Within r2SCAN+rVV10, Hg2 Mo1 P2 S2 [P3m1] is found to have a shear modulus of 20 GPa and a Young's modulus of 52 GPa. Cu1 Ga1 Y1 [P6₃/mmc] was studied in r²SCAN, where its shear modulus equals 51 GPa and its Young's modulus equals 129 GPa.